Compound & Symmetry & System & lab value & Theory & Enthalpy of formation [eV/atom] \\
\hline
YF3 & Pm-3m & - & YF3 (Pnma): formation enthalpy -4.4525 eV/atom (298 K) & DFT-PBE & -4.11 \\
MoN & R-3m, #166 & - & MoN (phase not stated): formation enthalpy -70 kJ/mol & DFT-r2SCAN & -0.43 \\
weberite Na$_2$NiCoF$_7$ & - & - & - & r2SCAN+U & -2.53 \\
CrIrO4 & Cmmm & - & - & r2SCAN+U & -1.59 \\
BaSrSbCl & Pnma, #62 & - & - & r2SCAN+rVV10 & -1.95 \\
MoCr2Co2Be18 & Fd-3m & no spin & - & DFT-r2SCAN & -0.03 \\
MnO$_2$ & Pnnm, #58 & - & MnO2 (pyrolusite, β, P42/mnm): formation enthalpy -520.03 kJ/mol & r2SCAN+U & -1.81 \\
TiMn2N & P4/mmm & - & - & r2SCAN+rVV10 & -0.96 \\
Ag$_3$Zn$_4$Fe$_3$S$_{10}$ & Pmm2, #25 & - & - & DFT-r2SCAN & -0.59 \\
PdPb2 & I4/mcm & - & - & r2SCAN+rVV10 & -0.23 \\
Na$_2$TlBSe$_4$ & I-4, #82 & - & - & DFT-r2SCAN & -0.65 \\
ErWSi$_3$ & P6$_3$/mmc, #194 & - & - & DFT-r2SCAN & -0.38 \\
Rb$_2$LiScF$_6$ & P6$_3$mc, #186 & - & - & DFT-r2SCAN & -3.59 \\
MgAl$_2$Se$_4$ & I-4, #82 & - & - & DFT-PBE & -0.99 \\
Na$_4$CuO$_4$ & P-1, #2 & - & - & DFT-r2SCAN & -1.18 \\
SrN & C2/m, #12 & spin-restricted & - & r2SCAN+rVV10 & -0.70 \\
Ti2Ni5Pd & Cmcm & - & - & DFT-PBE & -0.48 \\
Rb$_2$CuInCl$_6$ & R-3m, #166 & - & - & r2SCAN+rVV10 & -1.67 \\
CaPbMgCl$_6$ & P-6, #174 & - & - & r2SCAN+rVV10 & -2.04 \\
RbCdBrCl$_2$ & P4/mbm, #127 & - & - & DFT-PBEsol & -1.41 \\
MoCoGe & F-43m, #216 & - & - & DFT-r2SCAN & 0.01 \\
Cs$_2$NiSe$_6$ & C2/m, #12 & - & - & r2SCAN+rVV10 & -0.57 \\
Nd$_2$BeSb$_4$ & P-4m2, #115 & - & - & r2SCAN+rVV10 & -0.84 \\
Gd$_2$CuSi & Fm-3m, #225 & - & - & DFT-PBE & -0.44 \\